Simulation summary

At the r2SCAN on HSE06 geometries level, As on Si's site next to Sc on Si's site in 4H-SiC in P63mc (4H polytype, charge +1, spin 1/2, on the hexagonal site of Si and the quasi-cubic site of Si, about Cs symmetry, nucleus: C with 4 Si at 1.90 to 1.94 Å and 1 Sc at 2.89 Å, 3.18 Å from the atom with the most spin) (remark: in a test radical the isotropic part was over 25% off the all-electron value) shows a carbon-13 contact hyperfine coupling of 5.86 MHz and a ¹³C anisotropic hyperfine parameter b (A∥ = a + 2b) of 3.46 MHz.